Relaxed structures from a DFT study of interstitial Li at the Ga core of the 90° Shockley partial in GaAs (F-43m)

They can include metastable forms and reference structures, such as a clean host or a free molecule. Learned potentials proposed many of the starting structures, and made any amorphous part.

The defect in the dipole's cell (As288Ga288Li, net moment 1 μB), relaxed in r2SCAN:
577
Lattice="19.6274 -19.6999 0.0151 21.968 19.6999 -0.0305 0 0 16.0337" pbc="T T T"
As 20.428 -16.825 0.016
Ga 22.715 -15.993 0.015
As 15.677 -13.534 0.015
As 22.62 -13.537 0.01
Ga 17.997 -12.713 0.015
As 10.979 -10.255 0.025
As 17.968 -10.252 0.012
Ga 20.287 -9.436 0.008
As 20.324 -6.977 0.009
As 27.198 -6.991 -0.003
Ga 15.709 -6.151 0.006
Ga 22.642 -6.152 0.003
Ga 29.502 -6.2 0.012
Ga 8.589 -6.13 0.024
As 8.479 -3.671 0.021
As 15.841 -3.692 0.011
As 22.763 -3.693 0.003
As 29.552 -3.75 0.003
Ga 3.806 -2.866 0.019
Ga 18.203 -2.872 0.004
Ga 25.084 -2.862 -0.006
As 18.542 -0.427 0.012
Ga 1.108 0.417 0.032
Ga 7.865 0.424 0.049
As 35.442 2.821 0.006
As 21.147 2.873 -0.002
As 14.363 3.009 -0.007
Ga 23.482 3.707 -0.004
Ga 37.75 3.706 -0.007
Ga 16.65 3.757 0.007
As 30.601 6.1 0.025
As 16.712 6.189 0.004
As 23.585 6.162 -0.002
Ga 19.008 6.994 -0.002
Ga 25.917 6.974 0.002
Ga 32.937 6.951 0.001
As 19.023 9.439 0
As 25.947 9.435 -0.001
Ga 14.431 10.208 0.018
Ga 21.321 10.265 -0.006
Ga 28.272 10.256 0.01
As 21.28 12.718 -0.01
As 28.241 12.721 -0.004
Ga 16.685 13.471 -0.014
Ga 23.582 13.542 -0.01
As 23.472 15.997 -0.018
Ga 18.846 16.8 -0.02
As 3.449 -0.416 0.087
Ga 30.589 3.61 0.072
As 14.404 12.643 0.053
Ga 31.859 -3.01 0.178
Ga 13.925 0.637 0.308
As 32.404 -0.631 0.651
Ga 11.638 0.605 1.308
As 34.708 -0.599 1.774
As 12.239 -3.577 1.867
As 28.776 -0.468 1.947
Ga 24.321 0.424 1.944
As 10.974 2.93 1.891
Ga 8.701 7.016 1.946
As 16.978 -16.819 2.018
Ga 19.279 -15.987 2.021
As 19.167 -13.534 2.016
As 26.044 -13.501 1.989
Ga 14.468 -12.749 2.02
Ga 21.471 -12.714 2.013
As 14.465 -10.264 2.014
As 21.438 -10.259 2.01
As 28.306 -10.255 1.987
Ga 30.615 -9.502 1.998
Ga 9.815 -9.396 2.033
Ga 16.8 -9.438 2.018
Ga 23.739 -9.431 2.008
As 30.606 -7.077 2.002
As 16.841 -6.968 2.025
As 23.769 -6.98 2.006
As 9.825 -6.901 2.022
Ga 19.178 -6.155 2.015
Ga 26.074 -6.171 2
Ga 12.173 -6.062 1.954
As 5.021 -3.671 2.031
As 19.307 -3.694 2.023
As 26.167 -3.716 1.998
Ga 35.109 -3.012 2.001
Ga 21.646 -2.858 2.005
Ga 28.473 -2.924 2.006
Ga 14.683 -2.812 1.987
As 21.965 -0.41 1.995
Ga 17.511 0.42 2.039
Ga 39.273 0.427 1.982
As 4.234 2.874 2.003
As 17.723 2.873 2.008
As 24.64 2.872 1.991
Ga 34.153 3.564 2.01
Ga 20.028 3.703 2.006
Ga 27.016 3.667 1.999
Ga 6.484 3.76 1.967
Ga 13.214 3.827 1.974
As 27.089 6.138 2.002
As 34.1 6.07 1.997
As 13.271 6.242 2
As 20.131 6.156 2.003
Ga 29.438 6.939 2.037
Ga 15.577 6.989 2.009
Ga 22.441 6.988 2.003
As 15.581 9.422 2.02
As 22.473 9.445 2.001
As 29.461 9.429 2.014
Ga 17.871 10.244 2.005
Ga 24.788 10.271 2.002
As 17.83 12.69 2.002
As 24.76 12.731 1.997
Ga 20.114 13.525 1.995
Ga 27.076 13.567 2.005
As 20.003 15.976 1.984
Ga 22.281 16.816 1.984
As 21.961 19.272 1.992
Ga 32.892 -6.296 2.097
Ga 7.336 -2.792 2.074
As 15.222 -0.404 2.078
Ga 4.647 0.427 2.07
As 31.709 2.763 2.119
As 32.861 -3.871 2.198
As 7.037 -0.336 2.202
Ga 31.047 0.375 2.404
As 11.759 -0.365 3.634
Ga 11.181 -2.752 3.924
As 38.1 -0.431 3.936
Ga 27.656 0.394 3.921
Ga 35.719 0.406 3.882
Ga 9.857 3.804 3.926
As 9.848 6.233 3.939
As 20.436 -16.824 4.023
Ga 22.725 -15.993 4.025
As 15.675 -13.544 4.019
As 22.616 -13.543 4.016
Ga 17.996 -12.72 4.018
Ga 24.906 -12.718 4.009
As 10.98 -10.265 4.029
As 17.97 -10.26 4.017
As 24.865 -10.272 4.008
Ga 27.16 -9.473 3.997
Ga 13.301 -9.393 4.01
Ga 20.288 -9.441 4.013
As 20.327 -6.983 4.013
As 27.159 -7.041 4.003
As 13.322 -6.901 3.991
Ga 29.468 -6.322 4.005
Ga 22.641 -6.152 4.008
Ga 15.678 -6.113 4.024
Ga 8.668 -6.004 4.032
As 29.465 -3.909 3.994
As 36.235 -3.764 4.024
As 22.761 -3.698 4.005
As 15.776 -3.645 4.035
As 8.695 -3.494 4.035
Ga 3.78 -2.877 4.023
Ga 25.078 -2.874 3.999
Ga 18.161 -2.849 4.021
As 3.446 -0.421 4.021
As 25.349 -0.422 3.98
Ga 1.126 0.421 4.001
Ga 20.87 0.423 4.029
As 28.152 2.824 4.025
As 14.288 2.873 3.959
As 21.158 2.873 4.006
As 35.416 2.853 4.001
As 7.574 3.001 3.99
Ga 16.584 3.689 4.005
Ga 23.493 3.703 3.998
Ga 37.748 3.696 3.985
As 16.683 6.141 4.01
As 23.598 6.165 4.002
Ga 32.939 6.939 4.009
Ga 12.137 7.022 4.002
Ga 18.984 6.965 4.006
Ga 25.93 6.987 4.002
As 12.129 9.446 4.006
As 19.011 9.416 4.004
As 25.97 9.458 4.002
Ga 14.439 10.2 4.031
Ga 21.309 10.252 4.005
Ga 28.301 10.298 4.01
As 21.271 12.706 4
As 28.304 12.784 4.002
Ga 16.686 13.488 4.013
Ga 23.571 13.532 3.998
As 23.454 15.986 3.99
Ga 18.851 16.817 3.983
As 18.521 -0.407 4.082
Ga 14.053 0.404 4.056
Ga 30.576 3.602 4.118
As 30.596 6.093 4.066
As 14.421 12.626 4.064
Ga 31.685 -3.038 4.197
Ga 8.07 0.614 4.291
As 31.179 -0.643 4.697
Ga 10.308 0.606 5.325
As 28.868 -0.61 5.784
As 34.792 -0.472 5.932
Ga 39.261 0.417 5.945
As 10.943 2.925 5.906
As 16.957 -16.826 6.023
Ga 19.266 -15.998 6.025
As 19.158 -13.542 6.025
As 26.043 -13.501 6.025
Ga 14.504 -12.706 6.023
Ga 21.465 -12.722 6.022
As 21.43 -10.267 6.02
As 28.309 -10.259 5.999
As 14.482 -10.236 6.011
Ga 30.61 -9.477 6.025
Ga 9.815 -9.397 6.032
Ga 16.813 -9.426 6.018
Ga 23.731 -9.441 6.01
As 30.603 -7.051 6.031
As 16.852 -6.965 6.013
As 23.755 -6.992 6.013
As 9.825 -6.903 6.032
Ga 19.187 -6.153 6.016
Ga 26.061 -6.198 6.009
Ga 12.17 -6.055 6.013
As 26.131 -3.753 6.01
As 4.997 -3.7 6.018
As 19.316 -3.698 6.011
As 12.225 -3.565 6.012
Ga 28.43 -3.009 5.979
Ga 21.653 -2.863 6.011
Ga 35.077 -2.933 6.011
Ga 7.3 -2.81 6.017
As 21.985 -0.417 6.021
Ga 24.306 0.435 6.003
As 4.231 2.879 6.016
As 17.699 2.866 6.013
As 24.624 2.881 6.01
Ga 13.232 3.721 5.97
Ga 20.018 3.69 6.006
Ga 26.984 3.695 6.003
Ga 34.231 3.683 6.037
Ga 6.493 3.761 6.018
As 20.125 6.149 6.009
As 34.152 6.149 6.013
As 13.258 6.167 5.99
As 27.079 6.158 6.013
Ga 8.708 7.005 5.961
Ga 15.557 6.963 6.014
Ga 22.438 6.977 6.005
Ga 29.424 6.968 6.044
As 15.576 9.402 6.031
As 22.47 9.434 6.006
As 29.456 9.448 6.021
Ga 17.869 10.226 6.009
Ga 24.784 10.256 6.006
As 17.837 12.67 6.006
As 24.75 12.715 6.001
Ga 20.115 13.53 6.002
Ga 27.064 13.545 5.999
As 20.007 15.986 5.992
Ga 22.287 16.826 5.994
As 21.986 19.285 5.977
Ga 32.899 -6.283 6.078
As 32.865 -3.855 6.141
Ga 14.636 -2.783 6.06
As 6.749 -0.4 6.091
Ga 4.468 0.417 6.058
Ga 17.326 0.423 6.075
As 31.905 2.817 6.133
As 14.932 -0.334 6.2
Ga 32.537 0.423 6.412
As 10.197 -0.385 7.639
Ga 10.808 -2.773 7.914
Ga 27.881 0.409 7.895
Ga 35.921 0.378 7.909
Ga 9.869 3.778 7.922
As 20.428 -16.825 8.032
Ga 22.715 -15.994 8.028
As 15.677 -13.533 8.031
As 22.62 -13.537 8.025
Ga 17.997 -12.713 8.031
Ga 24.901 -12.675 8.015
As 10.979 -10.254 8.04
As 17.967 -10.251 8.027
As 24.876 -10.234 8.016
Ga 13.31 -9.418 8.019
Ga 20.287 -9.435 8.024
Ga 27.18 -9.436 8.002
As 20.323 -6.976 8.024
As 27.199 -6.991 8.014
As 13.352 -6.942 7.996
Ga 22.641 -6.152 8.02
Ga 29.503 -6.2 8.029
Ga 8.591 -6.118 8.035
Ga 15.701 -6.143 8.02
As 36.225 -3.788 7.999
As 8.5 -3.66 8.035
As 15.831 -3.686 8.012
As 22.763 -3.693 8.018
As 29.553 -3.749 8.02
Ga 3.807 -2.866 8.034
Ga 18.192 -2.868 8.02
Ga 25.084 -2.862 8.01
As 18.534 -0.424 8.018
As 25.489 -0.421 7.951
As 38.225 -0.436 7.977
Ga 1.109 0.417 8.046
Ga 20.857 0.424 8.004
As 35.442 2.821 8.022
As 7.627 2.885 7.998
As 21.146 2.872 8.014
As 28.184 2.852 7.985
As 14.363 3.006 8.008
Ga 23.48 3.707 8.012
Ga 37.749 3.706 8.01
Ga 16.647 3.757 8.015
As 30.601 6.101 8.042
As 9.841 6.209 7.96
As 16.713 6.19 8.02
As 23.585 6.162 8.015
Ga 12.139 6.986 7.99
Ga 19.007 6.995 8.014
Ga 25.916 6.974 8.019
Ga 32.937 6.953 8.018
As 12.133 9.415 8
As 19.024 9.44 8.017
As 25.948 9.436 8.016
Ga 14.431 10.209 8.034
Ga 21.321 10.265 8.01
Ga 28.273 10.259 8.026
As 21.28 12.719 8.007
As 28.245 12.724 8.012
Ga 16.685 13.472 8.003
Ga 23.582 13.543 8.006
As 23.473 15.997 7.998
Ga 18.846 16.8 7.997
As 3.449 -0.416 8.097
Ga 7.906 0.409 8.067
Ga 30.59 3.611 8.088
As 14.404 12.643 8.07
Ga 31.861 -3.01 8.195
Ga 13.908 0.625 8.285
As 32.406 -0.63 8.668
Ga 11.656 0.639 9.289
As 34.71 -0.6 9.791
As 12.238 -3.565 9.871
As 10.967 2.94 9.914
As 16.978 -16.819 10.034
Ga 19.279 -15.987 10.036
As 19.167 -13.534 10.032
As 26.042 -13.499 10.004
Ga 14.467 -12.748 10.037
Ga 21.471 -12.714 10.028
As 14.465 -10.262 10.03
As 21.438 -10.259 10.025
As 28.305 -10.254 10.003
Ga 30.615 -9.502 10.015
Ga 9.815 -9.393 10.047
Ga 16.8 -9.438 10.034
Ga 23.739 -9.43 10.023
As 30.606 -7.077 10.019
As 16.841 -6.969 10.036
As 23.769 -6.979 10.022
As 9.826 -6.898 10.034
Ga 19.179 -6.155 10.03
Ga 26.075 -6.171 10.016
Ga 12.172 -6.052 9.963
As 5.021 -3.672 10.046
As 19.309 -3.694 10.033
As 26.168 -3.716 10.014
Ga 35.11 -3.013 10.018
Ga 21.647 -2.858 10.02
Ga 28.474 -2.923 10.023
Ga 14.682 -2.817 9.994
As 28.78 -0.468 9.965
As 21.968 -0.41 10.007
Ga 17.509 0.419 10.047
Ga 24.325 0.424 9.96
Ga 39.273 0.426 9.998
As 4.232 2.875 10.017
As 17.721 2.873 10.02
As 24.64 2.872 10.006
Ga 34.154 3.565 10.027
Ga 20.028 3.702 10.021
Ga 27.017 3.667 10.016
Ga 6.48 3.763 9.97
Ga 13.211 3.828 9.981
As 27.09 6.138 10.018
As 34.1 6.071 10.013
As 13.271 6.243 10.017
As 20.131 6.156 10.019
Ga 8.7 7.017 9.958
Ga 15.577 6.99 10.023
Ga 22.441 6.988 10.019
As 15.581 9.423 10.036
As 22.473 9.445 10.017
As 29.462 9.43 10.03
Ga 17.871 10.245 10.021
Ga 24.788 10.27 10.018
As 17.83 12.69 10.019
As 24.76 12.731 10.014
Ga 20.115 13.525 10.012
Ga 27.076 13.567 10.019
As 20.003 15.976 10.001
Ga 22.281 16.816 9.999
As 21.961 19.272 10.006
Ga 32.893 -6.296 10.114
Ga 7.337 -2.796 10.077
As 15.219 -0.409 10.072
Ga 4.636 0.427 10.081
As 31.71 2.764 10.136
Ga 29.439 6.94 10.053
As 32.862 -3.872 10.214
As 7.018 -0.342 10.203
Ga 31.051 0.375 10.422
As 11.742 -0.353 11.665
Ga 11.166 -2.766 11.922
Ga 27.659 0.394 11.94
Ga 35.719 0.406 11.9
Ga 9.849 3.815 11.94
As 20.434 -16.824 12.039
Ga 22.723 -15.992 12.039
As 15.675 -13.544 12.035
As 22.615 -13.542 12.033
Ga 17.996 -12.72 12.035
Ga 24.904 -12.716 12.023
As 10.98 -10.264 12.045
As 17.971 -10.261 12.033
As 24.864 -10.271 12.024
Ga 27.16 -9.473 12.013
Ga 13.302 -9.394 12.026
Ga 20.289 -9.442 12.03
As 20.328 -6.984 12.028
As 27.16 -7.041 12.02
As 13.324 -6.898 12.001
Ga 29.468 -6.321 12.022
Ga 22.642 -6.153 12.024
Ga 15.685 -6.123 12.039
Ga 8.668 -6.009 12.043
As 29.465 -3.908 12.012
As 36.235 -3.765 12.042
As 15.79 -3.654 12.035
As 22.763 -3.698 12.021
As 8.688 -3.497 12.049
Ga 3.778 -2.877 12.037
Ga 18.173 -2.855 12.036
Ga 25.079 -2.874 12.016
As 3.44 -0.422 12.036
As 25.351 -0.422 11.997
As 38.1 -0.431 11.953
Ga 1.121 0.421 12.018
Ga 14.083 0.416 12.044
Ga 20.88 0.424 12.042
As 28.153 2.824 12.041
As 14.288 2.881 11.973
As 21.16 2.874 12.021
As 35.416 2.853 12.018
As 7.562 3.016 12.004
Ga 16.588 3.693 12.013
Ga 23.496 3.704 12.014
Ga 37.748 3.696 12.001
As 16.683 6.143 12.026
As 9.844 6.241 11.956
As 23.599 6.166 12.018
Ga 32.939 6.938 12.025
Ga 12.137 7.022 12.018
Ga 18.985 6.966 12.021
Ga 25.931 6.987 12.019
As 12.129 9.446 12.023
As 19.011 9.416 12.021
As 25.97 9.458 12.018
Ga 14.439 10.2 12.048
Ga 21.309 10.252 12.021
Ga 28.301 10.298 12.026
As 21.27 12.706 12.016
As 28.304 12.784 12.018
Ga 16.686 13.488 12.03
Ga 23.57 13.532 12.014
As 23.453 15.985 12.006
Ga 18.851 16.817 12
As 18.53 -0.411 12.086
Ga 30.577 3.602 12.135
As 30.597 6.093 12.082
As 14.42 12.625 12.082
Ga 31.687 -3.037 12.213
Ga 7.995 0.624 12.284
As 31.182 -0.644 12.712
Ga 10.218 0.654 13.3
As 28.869 -0.608 13.804
As 10.934 2.934 13.925
As 16.957 -16.826 14.04
Ga 19.266 -15.998 14.043
As 19.158 -13.541 14.042
As 26.04 -13.496 14.042
Ga 14.505 -12.708 14.039
Ga 21.465 -12.722 14.039
As 21.43 -10.267 14.037
As 28.308 -10.256 14.017
As 14.483 -10.237 14.026
Ga 30.61 -9.477 14.043
Ga 9.818 -9.4 14.049
Ga 16.815 -9.43 14.035
Ga 23.731 -9.441 14.027
As 30.603 -7.05 14.048
As 16.856 -6.969 14.03
As 23.755 -6.992 14.03
As 9.823 -6.902 14.048
Ga 19.191 -6.156 14.032
Ga 26.061 -6.198 14.026
Ga 12.176 -6.09 14.035
As 26.131 -3.753 14.028
As 4.992 -3.702 14.034
As 19.321 -3.7 14.028
As 12.227 -3.572 14.03
Ga 28.429 -3.007 13.996
Ga 21.659 -2.864 14.028
Ga 35.077 -2.934 14.028
Ga 7.294 -2.815 14.03
As 34.792 -0.472 13.95
As 21.987 -0.417 14.037
Ga 24.308 0.436 14.019
Ga 39.26 0.417 13.963
As 4.225 2.881 14.033
As 17.703 2.885 14.029
As 24.625 2.882 14.026
Ga 13.231 3.718 13.987
Ga 20.029 3.696 14.022
Ga 26.986 3.696 14.02
Ga 6.484 3.768 14.036
As 34.152 6.148 14.029
As 13.256 6.164 14.007
As 20.127 6.152 14.025
As 27.08 6.159 14.03
Ga 8.705 7.008 13.98
Ga 15.556 6.961 14.032
Ga 22.44 6.978 14.022
As 15.574 9.4 14.048
As 22.47 9.435 14.023
As 29.457 9.448 14.038
Ga 17.868 10.224 14.026
Ga 24.785 10.256 14.022
As 17.837 12.669 14.023
As 24.749 12.715 14.017
Ga 20.115 13.529 14.019
Ga 27.063 13.543 14.015
As 20.006 15.985 14.009
Ga 22.286 16.825 14.011
As 21.985 19.285 13.996
Ga 32.899 -6.283 14.095
Ga 14.69 -2.816 14.071
As 6.732 -0.404 14.107
Ga 4.45 0.419 14.077
Ga 17.395 0.446 14.088
As 31.905 2.817 14.15
Ga 34.231 3.682 14.054
Ga 29.425 6.968 14.061
As 32.864 -3.855 14.158
As 14.98 -0.336 14.214
Li 12.39 -0.798 14.264
Ga 32.537 0.423 14.428
As 10.173 -0.397 15.663
Ga 27.877 0.409 15.911
Ga 35.92 0.378 15.927
Ga 9.869 3.782 15.947
Ga 24.9 -12.675 16.036
As 24.876 -10.234 16.034
Ga 13.312 -9.426 16.036
Ga 27.18 -9.435 16.021
As 13.358 -6.947 16.021
As 36.224 -3.789 16.016
Ga 10.783 -2.814 15.972
As 25.486 -0.421 15.97
As 38.224 -0.437 15.995
Ga 20.866 0.425 16.023
As 7.624 2.896 16.015
As 28.183 2.852 16.002
As 9.839 6.211 15.979
Ga 12.138 6.986 16.009
As 12.133 9.414 16.017
